DFT results

B1 barium sulfide | HSEsol | calculated minimum direct energy gap 3.08 eV; vs lab value: smallest direct gap 3.94 eV (NaCl structure, 2 K, at X)
α-Sn in Fd-3m | RPBE | effective isotropic shear modulus μ 20.1 GPa | aggregate Young's modulus 49.8 GPa | isotropic Poisson's ratio 0.241 | stiffness matrix element C11 51.1 GPa | stiffness matrix element C12 22.5 GPa | stiffness matrix element C13 22.5 GPa; vs lab value: C11 69 GPa (gray tin, 300 K), C12 29.3 GPa (gray tin); Sn (I41/amd): Poisson's ratio 0.33 (293 K, annealed); Sn (β (tetragonal), I41/amd): shear modulus 20.6 GPa; Sn (β, I41/amd): Young's modulus 49.9 GPa (293 K)
GdNO₅H₂ in P2₁, No. 4 | HSEsol (remark: in its own antiferromagnetic order) | net magnetization 0.00 Bohr magnetons per atom
K2Mn(SO4)2·2H2O in P-1 | SCAN | formation enthalpy -1.67 eV per atom; vs lab value: K2Mn(SO4)2(H2O)2 (phase not stated): formation enthalpy -743.7 kcal/mol (298 K)